DFT results

SCAN predicts that a (11-20) slab of GaAlNP (space group P3m1) (7.0 Å film) (remark: doubtful: it includes the strain energy of another functional's geometry) has a surface energy per unit area of 0.46 J m-2.

DFT-PBEsol gives barium strontium titanium oxide (BaSr2Ti3O9) (space group P-3m1) (remark: doubtful: it includes the strain energy of another functional's geometry) an alloy formation enthalpy from the Pm-3m parent compounds BaTiO3 and SrTiO3 of 4.079 meV per atom.